DFT results

Formula  Space group  Case  Functional  Remark  Phonon frequency (below which 50% of the heat is carried) [THz]  Phonon mean free path (below which 50% of the heat is carried) [nm]
indium gallium zinc oxide (ZnInGaO4)  R3m, No. 160  P(In) defect, single-mode RTA at T = 300 K, ordered approximant, net defect charge +2 e, 1×10²⁶ defects/m³, e-ph scattering omitted  r²SCAN + T-matrix and Boltzmann transport  this method missed its lab check on dopants that give free carriers; the defect's scattering is probably a little low; the real, disordered material conducts heat much less well  1.4  250
w-aluminum nitride  -  P(N) defect, defect charge +1, spin moment 1 μ_B, 1×10²⁰ defects per cm³, 300 K, BTE-RTA, phonon-electron scattering not included  r²SCAN + T-matrix and Boltzmann transport  this method missed its lab check on dopants that give free carriers; the defect's scattering is probably a little low; leaves out scattering by the defect's spin or reorientation  3.5  150
3C-silicon carbide  -  Pt(C) defect, q = +2, defect density 1×10²⁰ cm⁻³, RTA at 300 K, without phonon-carrier scattering  PBEsol (partly with r²SCAN force constants) + T-matrix and Boltzmann transport  the same calculation in r2SCAN missed its lab check on dopants that give free carriers; the defect's scattering is probably a little low; from a small supercell, whose images affect the defect strongly  5.7  150
silicon-I  -  Cu(i) defect, q = +1, defect density 1×10²⁰ cm⁻³, RTA at 300 K, without phonon-carrier scattering  PBEsol (partly with r²SCAN force constants) + T-matrix and Boltzmann transport  the same calculation in r2SCAN missed its lab check on dopants that give free carriers  2.3  280
AlSb  F-43m  P on Sb's site, neutral, 1e20 defects/cm³, 300 K, relaxation-time approximation  PBEsol (partly with r²SCAN force constants) + T-matrix and Boltzmann transport  the same calculation in r2SCAN missed its lab check  1.1  640
diamond-cubic germanium  -  Si(i) defect, neutral defects, 1 × 10²⁰ cm⁻³, 300 K, RTA  PBEsol (partly with r²SCAN force constants) + T-matrix and Boltzmann transport  the same calculation in r2SCAN missed its lab check; from a small supercell, whose images affect the defect strongly; the host's gap nearly or wholly closes in this functional  0.84  1000
α-alumina  R-3c, No. 167  Be(Al) defect, RTA at 300 K, 1×10²⁰ cm⁻³ defects in the +3 charge state, Be displaced from the lattice site on relaxation, without phonon–carrier scattering  HSE06 (partly with r²SCAN force constants) + T-matrix and Boltzmann transport  the same calculation in r2SCAN missed its lab check on dopants that give free carriers; the defect's scattering is probably a little low  3.9  53
beta-gallium oxide  C2/m, No. 12  Er(Ga) defect, oct. Ga site, uncharged, defect conc. 1E20/cm³, temp. 300 K, relaxation-time approx.  HSE06 (partly with r²SCAN force constants) + T-matrix and Boltzmann transport  the same calculation in r2SCAN missed its lab check  2.1  47